DFT results

AM05 predicts that monoclinic ordered Mg0.5Cd0.25Zn0.25O (space group Pm) has a wavenumber of the lowest-lying optical phonon at the Brillouin zone centre (negative if imaginary) of 76.79 1/cm.